formula; symmetry; functional; result
ZnPt2ScSr; I-4m2; r2SCAN; "EFG tensor eigenvalue V_zz for Sr 6.15 ×10²¹ V/m²; EFG asymmetry parameter η at the Sr site 0.00; absolute value of eQV_zz/h at the strontium nucleus 45.3 MHz; frequency of the uppermost Sr NQR line 7.55 MHz; EFG tensor eigenvalue V_zz for Sc 1.54 ×10²¹ V/m²; EFG asymmetry parameter η at the Sc site 0.00"
Al8GaRh2; C2/m; r2SCAN; "bare Drude plasma energy 4.53 eV; lowest principal unscreened plasma frequency 3.96 eV; lowest plasmon energy 17.66 eV; opaque-surface solar absorptance α_sol 39 %; T_vis of a 10 nm film 13 %; hyperbolic bandwidth 0.00 eV"
Ba2Mg16Ga; R3m; r2SCAN; maximum ρλ over the transport axes 30.9 ×10⁻¹⁶ Ω m²
BiMg2CaAs; P3m1; r²SCAN+rVV10; "E_hull 38 meV atom⁻¹; cohesive energy 3.17 eV/atom; crystallographic density D_x 4.71 g/cm^3; SOC-corrected formation energy -0.866 eV/atom"